Crystal, Space group, Method, Result, experiment
Cl₆Cs₂Si, "Fm-3m, #225", r2SCAN+rVV10, density 3.28 g/cm³; energy above competing phases -15 meV/atom; cohesive energy 3.47 eV/atom, -
AsHK₂, "Cmcm, #63", r2SCAN, density 2.04 g/cm³; energy above competing phases -45 meV/atom; cohesive energy 2.21 eV/atom, -
spinel MgS₄Y₂, -, r2SCAN, density 3.18 g/cm³; energy above competing phases 11 meV/atom; cohesive energy 5.29 eV/atom, "MgS4Y2 (α, Yb3S4 type, Pnma): density 3.64 g/cm³ (low-temperature modification, X-ray)"
Hf24Si15Sb, Imm2, r2SCAN, density 11.02 g/cm³; energy above competing phases 13 meV/atom; cohesive energy 6.45 eV/atom; states at Fermi level 0.55 per eV per atom, -
Sr₃Ga₂O₆ (strontium gallium oxide), "I4/mmm, #139", r2SCAN+U, density 5.53 g/cm³; energy above competing phases 16 meV/atom, -
Y₇NbMo₈F₄₈ (yttrium niobium molybdenum fluoride), "P-1, #2", r2SCAN+U, density 3.67 g/cm³; energy above competing phases 62 meV/atom, -
ReGe2, Pnma, r2SCAN, density 11.91 g/cm³; energy above competing phases 156 meV/atom; cohesive energy 4.89 eV/atom; states at Fermi level 0.37 per eV per atom, -
Co6Al19, C2/m, MS2, density 4.05 g/cm³; states at Fermi level 0.28 per eV per atom, -
Pd2SnBi, Pmmn, r2SCAN+rVV10, density 10.67 g/cm³; energy above competing phases 18 meV/atom; cohesive energy 4.13 eV/atom; states at Fermi level 0.47 per eV per atom, -
Ba₄CCaCu₂O₉, "Amm2, #38", r2SCAN+U+rVV10, density 5.40 g/cm³; energy above competing phases 8 meV/atom, -
orthorhombic perovskite NbO₃Sr, -, r2SCAN+rVV10, density 5.85 g/cm³; energy above competing phases -7 meV/atom; cohesive energy 6.61 eV/atom; states at Fermi level 0.26 per eV per atom, -
Bi₈Se₇ (bismuth selenide), "P-3m1, #164", r2SCAN+rVV10, density 8.12 g/cm³; energy above competing phases 6 meV/atom; cohesive energy 2.95 eV/atom; states at Fermi level 0.06 per eV per atom, -